r²SCAN+rVV10 run on CaInBi [Cmcm] finished: total solar absorptance of an opaque surface = 55 %, daylight transmittance of a 10 nm film = 18 %, width of the energy range where the principal components of Re ε differ in sign = 0.00 eV, mean ε2 over 800–2500 nm (interband only, no Drude term) = 5.1